{"formula": "Zn3STe2", "sg": "P-3m1, no. 164", "xc": "GGA-PBE", "ΔEf [eV/atom]": -0.23}
{"formula": "Mn2ZrSnO6", "sg": "R3, no. 146", "xc": "GGA-PBE", "remark": "doubtful: it includes the strain energy of another functional's geometry", "ΔEf [eV/atom]": -1.99}
{"formula": "SbFeO3", "sg": "R3c, no. 161", "xc": "LDA", "remark": "not the ground state; doubtful: it includes the strain energy of another functional's geometry", "ΔEf [eV/atom]": -1.35}
{"formula": "cubic GeTe", "sg": "Fm-3m, no. 225", "xc": "RPBE", "ΔEf [eV/atom]": -0.05, "lab value": "GeTe (R3m): formation enthalpy = -33.5 kJ/mol"}
{"formula": "LaPtIn", "sg": "P-62m, no. 189", "xc": "PET-MAD-S 1.6 (machine-learned potential)", "ΔEf [eV/atom]": -1.11}
{"formula": "Y2Fe17C3", "sg": "R-3m, no. 166", "xc": "r²SCAN", "remark": "doubtful: it includes the strain energy of another functional's geometry", "ΔEf [eV/atom]": -0.03}
{"formula": "Al2CoCu", "sg": "P4/mmm, no. 123", "xc": "GGA-PBE", "remark": "doubtful: it includes the strain energy of another functional's geometry", "ΔEf [eV/atom]": -0.41}
{"formula": "Si8C3Ge5", "sg": "Pm, no. 6", "xc": "PET-OMat-S (machine-learned potential)", "ΔEf [eV/atom]": 0.46}
{"formula": "PbGe3", "sg": "P3m1, no. 156", "xc": "LDA", "ΔEf [eV/atom]": 0.21}
{"formula": "YPt2InSb", "sg": "P4/nmm", "xc": "r²SCAN", "ΔEf [eV/atom]": -0.71}
{"formula": "GeZrS3O", "sg": "Amm2", "xc": "GGA-PBE", "ΔEf [eV/atom]": -1.00}
{"formula": "In5GaAsBi5", "sg": "Pmm2, no. 25", "xc": "PBE+D3(BJ)", "ΔEf [eV/atom]": 0.01}
{"formula": "Sn5Zn2O7", "sg": "C2/m, no. 12", "xc": "WC", "remark": "doubtful: it includes the strain energy of another functional's geometry", "ΔEf [eV/atom]": -1.25}
{"formula": "ordered GeS1.5Se0.5", "sg": "P3m1, no. 156", "xc": "rVV10", "ΔEf [eV/atom]": -0.24}
{"formula": "Pb2SbVO6", "sg": "Pmm2, no. 25", "xc": "GGA-PBE", "ΔEf [eV/atom]": -1.41}
{"formula": "double perovskite Cs2CuBiCl6", "sg": "Fm-3m", "xc": "GGA-PBEsol", "ΔEf [eV/atom]": -1.38}